Computed values

r2SCAN predicts that TiPd$_5$Al$_4$ (P4/mmm) has a net magnetization of 0.0 Bohr magnetons per atom. r2SCAN+rVV10 predicts that C10H7N3S2 (P21/m) has a mean Bader atomic volume of carbon of 10.3 Å³, a mean Bader atomic volume of hydrogen of 6.2 Å³, a mean Bader atomic volume of nitrogen of 17.3 Å³ and a mean Bader atomic volume of sulfur of 24.9 Å³. r2SCAN+U shifted to the HSE06 gap gives BaFeSn$_2$F$_8$ (P-1) a real part of the refractive index at 589 nm with the electric field 35° off the a axis of 1.74, a refractive index n at 29° from [010] (λ = 589 nm) of 1.77 and a RI at 589 nm (34° from the c axis) of 1.81. r2SCAN+rVV10 predicts that Rb$_2$Co$_3$Se$_4$ (Fmmm) has a net magnetization of 0.0 Bohr magnetons per atom.